Calculated properties

compound	space group	functional	remark	strongest infrared line in HSE06 [cm⁻¹]	strength of the strongest infrared line in HSE06 [km/mol per formula unit]	strength per volume of all the infrared lines in HSE06 [km/mol per Å³]	share of the strongest infrared line in the strength of all, in HSE06 [%]	highest vibration at Γ, without the longitudinal shift, in HSE06 [cm⁻¹]
SnSbP	Pbam	HSE06+D3	relaxed again to a volume 9% smaller than its try's	308	332	9.51	46	333
cuprous selenide	Pca2_1, #29	HSE06+D3	-	110	44	4.38	22	253